Calculated properties

Ta3PtN [Pm-3m] was studied in DFT-r2SCAN, where its DOS within ~0.2 eV of EF equals 0.697 states/eV per atom.
AlCuNi₂ [P4/mmm] was studied in DFT-PBEsol, where its DOS within ~0.2 eV of EF equals 0.261 states/eV per atom, its shear modulus (VRH average) equals 87.82 GPa, its polycrystalline Young's modulus (Hill) equals 227.8 GPa, its elastic tensor component C11 equals 272.1 GPa, its elastic tensor component C12 equals 123.3 GPa and its elastic tensor component C13 equals 165.0 GPa.
Within DFT-PBEsol, D019 Co₃W [P6₃/mmc] (-3% strain along the [0001] axis, no transverse cell relaxation) is found to have a DOS within ~0.2 eV of EF of 0.853 states/eV per atom, a spin polarisation near the Fermi level of -1.70 %, a highest spin magnetic moment among all atomic sites of 0.170 μB, an E(ε) − E(0) of 19.48 meV per atom and a uniaxial stress σ (positive in tension) of -18.91 GPa.
Y4NS3 [Cmmm] was studied in DFT-r2SCAN, where its DOS within ~0.2 eV of EF equals 0.320 states/eV per atom.
ZrSnSe2Te2 [P3m1] (on the lattice of ZrTiSe2Te2) was studied in r2SCAN+rVV10, where its DOS within ~0.2 eV of EF equals 0.238 states/eV per atom.
Within SCAN, HfMoRhZr [P4mm] is found to have a DOS within ~0.2 eV of EF of 0.805 states/eV per atom and a mean carrier speed at the Fermi energy of 3.412 10⁵ m/s.
Within DFT (LDA), AlCu₂Ti [P4mm] is found to have a DOS within ~0.2 eV of EF of 0.651 states/eV per atom and a mean carrier speed at the Fermi energy of 3.592 10⁵ m/s.
MnP₄Ru [P2/m] was studied in TM, where its DOS within ~0.2 eV of EF equals 0.299 states/eV per atom, its spin polarisation near the Fermi level equals -99.29 % and its highest spin magnetic moment among all atomic sites equals 1.088 μB.
Within DFT-PBEsol, Mn₅Sn [Cmmm] is found to have a DOS within ~0.2 eV of EF of 0.989 states/eV per atom, a spin polarisation near the Fermi level of -0.80 %, a shear modulus (VRH average) of 105.7 GPa, a polycrystalline Young's modulus (Hill) of 269.2 GPa, a highest spin magnetic moment among all atomic sites of 2.914 μB and a VRH Poisson's ratio of 0.273.
Within DFT-HSE06, AlCu₂Rh [I4/mmm] is found to have a DOS within ~0.2 eV of EF of 0.346 states/eV per atom and a mean carrier speed at the Fermi energy of 8.102 10⁵ m/s.
AsBiSb₂Sc₄ [P2/m] was studied in DFT-r2SCAN, where its DOS within ~0.2 eV of EF equals 0.146 states/eV per atom.
Mo4WRu [P4/mmm] was studied in HSE12s, where its DOS within ~0.2 eV of EF equals 0.716 states/eV per atom.
cadmium diphosphide [P6₃/mmc] was studied in DFT-HSE06, where its DOS within ~0.2 eV of EF equals 0.118 states/eV per atom.
Within DFT-PBEsol, Ba2RuRhGe2 [P-4m2] (-0.5% uniaxial strain along [100]) is found to have a DOS within ~0.2 eV of EF of 0.597 states/eV per atom, an E(ε) − E(0) of 0.200 meV per atom and a uniaxial stress σ (positive in tension) of -0.481 GPa.
Within mBEEF, AgSb₂Sn [Cmmm] (remark: doubtful) is found to have a DOS within ~0.2 eV of EF of 0.471 states/eV per atom.
LaMg [Cmcm] (lattice fixed to that of LaIn) was studied in DFT-r2SCAN, where its DOS within ~0.2 eV of EF equals 1.933 states/eV per atom, its mean carrier speed at the Fermi energy equals 2.172 10⁵ m/s, its unscreened plasma energy averaged over polarisation directions equals 3.264 eV and its (ρλ)_avg over directions equals 13.29 10⁻¹⁶ Ω m².
TiCu4 [I4/m] was studied in LAK, where its DOS within ~0.2 eV of EF equals 0.473 states/eV per atom.
CaO₆Pb₂Pt [Cmmm] (P = 7.5 GPa) was studied in optB88-vdW, where its DOS within ~0.2 eV of EF equals 0.273 states/eV per atom.
BCuTi [Cmcm] was studied in optB88-vdW, where its DOS within ~0.2 eV of EF equals 0.366 states/eV per atom.
Within DFT (LDA), AlO₄W [Cmmm] ((010) plane strained biaxially by +3.6%) is found to have a DOS within ~0.2 eV of EF of 0.236 states/eV per atom.
titanium monoaluminide [P4/mmm] (lattice fixed to that of MnAl) was studied in DFT-r2SCAN, where its DOS within ~0.2 eV of EF equals 0.789 states/eV per atom and its mean carrier speed at the Fermi energy equals 3.587 10⁵ m/s.
Within DFT-HSE06, Mo2P3 [P-6m2] (+0.75% biaxial strain in the (0001) plane) is found to have a DOS within ~0.2 eV of EF of 0.148 states/eV per atom, an E(ε) − E(0) of 1.702 meV per atom and a mean biaxial stress (tension positive) of 2.329 GPa.
Within DFT (LDA), BPd [Cmcm] (lattice fixed to that of NiB) is found to have a DOS within ~0.2 eV of EF of 0.203 states/eV per atom and a mean carrier speed at the Fermi energy of 7.262 10⁵ m/s.
AuHf₄N₂S [P-6m2] was studied in BLYP, where its DOS within ~0.2 eV of EF equals 0.436 states/eV per atom.